Simulation summary

When Pt2Si3 (P63/mmc) is calculated with HSE12s, the D(E) averaged from about 0.2 eV below to about 0.2 eV above E_F is 0.211 states/eV per atom.

We ran HSE06 on Ga3Zr (I4/mmm) and found that its D(E) averaged from about 0.2 eV below to about 0.2 eV above E_F is 0.228 states/eV per atom and its ⟨v_F⟩ is 9.122 10⁵ m/s.

When Ag4Ba2InSi3 (P-4m2) is calculated with r²SCAN, the D(E) averaged from about 0.2 eV below to about 0.2 eV above E_F is 0.462 states/eV per atom, the VRH shear modulus G is 31.17 GPa, the Young's modulus (Voigt–Reuss–Hill average) is 80.50 GPa, the elastic constant C11 is 108.7 GPa, the elastic constant C12 is 29.59 GPa and the elastic constant C13 is 51.31 GPa.

When Ru4IrCoSi2 (P-4m2) is calculated with LDA, the D(E) averaged from about 0.2 eV below to about 0.2 eV above E_F is 1.012 states/eV per atom and the largest on-site spin moment is 0.048 Bohr magnetons.